First-principles data

rhombohedral BiCd₂O₆Y (space group R3) by PBEsol (remark: without LO-TO splitting) -> maximum zone-center phonon frequency (no LO-TO splitting) 616 1/cm
WC-type NNb, [112̄0] axis strained by -3%, remaining dimensions unchanged by PET-OMat-S (machine-learned potential) (remark: without LO-TO splitting) -> maximum zone-center phonon frequency (no LO-TO splitting) 563 1/cm
trigonal ordered Al₀.₅Ga₁.₅NP (space group P3m1) by MACE-MPA-0 (machine-learned potential) (remark: without LO-TO splitting) -> maximum zone-center phonon frequency (no LO-TO splitting) 512 1/cm
orthorhombic NbSi₆W₂ (space group C222) by PBEsol (remark: without LO-TO splitting) -> maximum zone-center phonon frequency (no LO-TO splitting) 429 1/cm
CuPt-ordered GaAs₀.₅P₀.₅ by r²SCAN (remark: without LO-TO splitting) -> maximum zone-center phonon frequency (no LO-TO splitting) 356 1/cm
trigonal CSi₃Sn₄ (space group P3m1) by PET-OMAD-S (machine-learned potential) (remark: without LO-TO splitting) -> maximum zone-center phonon frequency (no LO-TO splitting) 531 1/cm
CdPbAs2 (space group I-42d) by PET-OMat-S+D3(BJ) (machine-learned potential) (remark: without LO-TO splitting) -> maximum zone-center phonon frequency (no LO-TO splitting) 199 1/cm
tetragonal LaNi₂P₂ (space group I4/mmm), constrained to the ZrNi₂P₂ lattice by MACE-MPA-0 (machine-learned potential) (remark: without LO-TO splitting) -> maximum zone-center phonon frequency (no LO-TO splitting) 416 1/cm
L12 Pt3In (space group Pm-3m), +1.5% uniaxial strain along [111] by optB88-vdW (remark: without LO-TO splitting) -> maximum zone-center phonon frequency (no LO-TO splitting) 174 1/cm
monoclinic TaTi₂W₅ (space group C2/m), +4.5% biaxial strain parallel to (001) by PBEsol (remark: without LO-TO splitting) -> maximum zone-center phonon frequency (no LO-TO splitting) 292 1/cm
trigonal MoSeTe (space group P3̄m1) by rVV10 (remark: without LO-TO splitting) -> maximum zone-center phonon frequency (no LO-TO splitting) 263 1/cm
monoclinic ordered Ga₀.₅Al₀.₅P₀.₂₅Sb₀.₅As₀.₂₅ (space group C2) by PET-OMAD-S (machine-learned potential) (remark: without LO-TO splitting) -> maximum zone-center phonon frequency (no LO-TO splitting) 396 1/cm
orthorhombic Al₂BaMgSi (space group Imm2) by PBEsol (remark: without LO-TO splitting) -> maximum zone-center phonon frequency (no LO-TO splitting) 349 1/cm
tetragonal AgIn₂PSe₂ (space group I4̄m2), +1% biaxial strain parallel to (001) by PET-MAD-S 1.6 (machine-learned potential) (remark: without LO-TO splitting) -> maximum zone-center phonon frequency (no LO-TO splitting) 306 1/cm
triclinic BrHHg (space group P1), constrained to the HgHI lattice by rVV10 (remark: without LO-TO splitting) -> maximum zone-center phonon frequency (no LO-TO splitting) 4296 1/cm
triclinic ordered ZnGe₀.₅Si₀.₅Sb₀.₅P₁.₅ (space group P1), constrained to the Zn₂SnSiSbP₃ lattice by PBEsol (remark: without LO-TO splitting) -> maximum zone-center phonon frequency (no LO-TO splitting) 418 1/cm
B2 CoAl (space group Pm-3m) by PBEsol (remark: without LO-TO splitting) -> maximum zone-center phonon frequency (no LO-TO splitting) 342 1/cm
tetragonal ordered Rb₀.₂₅K₀.₇₅NaS (space group I4mm), shear strain of +5.4% between the [100] and [001] directions by r²SCAN (remark: without LO-TO splitting) -> maximum zone-center phonon frequency (no LO-TO splitting) 245 1/cm
cubic Br₆Cs₂SrZn (space group Fm3̄m) by PBEsol (remark: without LO-TO splitting) -> maximum zone-center phonon frequency (no LO-TO splitting) 179 1/cm
rhombohedral ordered In₀.₂Ga₀.₈As₀.₄P₀.₆ (space group R3m), constrained to the InAl₄As₂P₃ lattice by r²SCAN (remark: without LO-TO splitting) -> maximum zone-center phonon frequency (no LO-TO splitting) 375 1/cm
tetragonal MnNiRhTa (space group I4̄m2) by PBEsol (remark: not the ground state; without LO-TO splitting) -> maximum zone-center phonon frequency (no LO-TO splitting) 239 1/cm
monoclinic ordered HfPtZn₀.₅Hg₀.₅ (space group C2/m), +1.6% biaxial strain parallel to (001), zero out-of-plane strain by PBEsol (remark: without LO-TO splitting) -> maximum zone-center phonon frequency (no LO-TO splitting) 196 1/cm
monoclinic Nb₂Ta (space group C2/m), +1% uniaxial strain parallel to [100] by PBEsol (remark: doubtful: it relaxed to a cell whose proportions differ from the given one's by over 8%; without LO-TO splitting) -> maximum zone-center phonon frequency (no LO-TO splitting) 196 1/cm
trigonal BaBiGa (space group P3m1) by PBEsol (remark: without LO-TO splitting) -> maximum zone-center phonon frequency (no LO-TO splitting) 151 1/cm